Within r²SCAN+rVV10, the reaction GaCl3(g) → GaCl2* + Cl* (dissociative adsorption) at the two atoms of one dimer (bare Si and bare Si) on otherwise H-covered Si(001)-2×1 (2.36 nm² cell) is found to have a new Ga-Si bond length in the product of 2.37 Å and a new Cl-Si bond length in the product of 2.11 Å.